formula & case & functional & remark & result \\
\hline
antipolar orthorhombic (Pbca) HfO2 with Mg on 3.12% of the cation sites and W on 3.12% of the cation sites & stress-free, one quasi-random Hf30MgWO64 cell & HSE06 on r2SCAN+rVV10 geometries & not checked against measurements & energy above the polar orthorhombic phase (Pca2_1) -12.1 meV per formula unit \\
magnesium monoxide & substitutional gold impurity at the magnesium site, charge 0, spin 1/2, about D4h symmetry, nucleus: Mg with 6 O at 2.04 to 2.11 Å, 4.24 Å from the atom with the most spin, mean of 4 alike & PBEsol on HSE06 geometries & - & C$_{Q}$(²⁵Mg) -1.20 MHz; Voronoi atomic spin population ρ 0.008 electrons \\
a-In–Ga–Zn–O with cation ratio In:Ga:Zn = 2:1:2 & O atom (bonded to 2 In, 1 Ga and 1 Zn; 3.32 Å from the defect) at an O vacancy (charge 0; the missing O was bonded to 3 In and 1 Zn; nearest metals In at 1.7 Å, Zn at 1.8 Å, In at 2.1 Å, In at 2.6 Å and Zn at 3.5 Å) & HSE06 on r2SCAN geometries & such values missed their lab check; a learned potential made the glass & C_Q (e²qQ/h) of ¹⁷O -3.64 MHz \\
Al2O3 on Ge(001) & Ge atom (bonded to 1 O at 1.86 Å, 1 F at 2.02 Å and 3 Ge at 2.49 to 2.69 Å; bonded to the added F; 0.2 Å into the Ge from the interface) at a Ge dangling bond (backed by three Ge) with added F (charge 0; 0.1 Å into the amorphous Al2O3 from the interface) in a stack & r2SCAN ΔSCF on HSE06 geometries & atoms' shifts narrowly missed their lab check; one small model of the interface; includes a wider rearrangement of the stack & Ge 2p CLS vs. the same atom with the defect absent 1.12 eV \\
aqueous reaction Si(OH)$_{3}$-OH + H$_{3}$O⁺ (acid hydrolysis of the Si-O bond) & no further explicit waters, etchant at 1 mol/L, associative path & ωB97M-V/SMD//B3LYP-D4 & this method missed its lab check; with so few waters the separated reactants lie too high, so the etchant seems too reactive & G(reactant complex) − G(separated reactants) at 25 °C -1.1 kJ mol⁻¹; free energy of the Si–O bond-forming transition state TS1 relative to the isolated reactants at 25 °C 45.1 kJ mol⁻¹; G(adduct intermediate) − G(separated reactants) at 25 °C 24.8 kJ mol⁻¹; Gibbs free energy of TS2 (Si–O bond cleavage) relative to the separated reactants at 25 °C 44.4 kJ mol⁻¹; relative free energy of the product complex (PC) at 25 °C, with the sum of the isolated reactants set to zero -0.5 kJ mol⁻¹ \\
a-In–Ga–Zn–O with cation ratio In:Ga:Zn = 5:1:6 & O atom (bonded to 2 In and 2 Zn; 3.06 Å from the defect) at interstitial H (charge -1; as a hydroxyl; nearest metals Zn at 2.3 Å, Zn at 2.6 Å, In at 2.7 Å, In at 2.9 Å and In at 2.9 Å) & r2SCAN meta-GGA & not checked against measurements; a learned potential made the glass; it may ionize in a larger cell; metals trap two of the electrons, and in HSE06 such forms are almost never as stable as charge +1; includes a lasting rearrangement of the glass; without the cell's charged background, about 0.2 eV higher per unit of positive charge; with the core hole its sign may differ & initial-state O 1s core-level binding energy shift relative to the O average in the defect-free film -0.20 eV; change in the atom's initial-state O 1s binding energy on introducing the defect -0.05 eV \\
shorted metal-ferroelectric-metal structure of Pca2_1 ZrO$_{2}$(001) with Ti-terminated TiN(111) as top and bottom electrodes & 8 cation planes thick, rock-salt TiN strained to fit the film, abrupt single-domain model, polarization counted from cubic fluorite, with 1/2 F added for each outermost cation at its top interface & PBEsol on r2SCAN+rVV10 geometries & not checked against measurements & areal energy difference ΔE/A (polarised up minus polarised down) -0.10 J/m^2 \\
TS for inward diffusion of O at Al-terminated NiAl(100) & the most weakly bound atom of an adsorbed layer of 10.6 O atoms/nm² (7 per cell), with the others left on the surface, between its most stable site on the surface and that up to 2.15 Å deep & rev-vdW-DF2 & the layer reconstructs the surface, and other reconstructions may be lower; a whole plane shifted sideways, so it may depend on the slab's size; the saddle leads to a state with a displaced host atom & max. host atom displacement (combined effect of all O in the cell) 2.39 angstrom; energy cost of the host-lattice distortion caused by all O atoms in the cell together 5.17 eV \\